Compound & Symmetry & Theory & Formation energy [eV per atom] \\
\hline
Bi$_2$Sn$_2$Ba$_3$ & #12 & r2SCAN+rVV10 & -0.8 \\
Ga$_6$Fe$_6$Mg & #71 & r2SCAN & -0.1 \\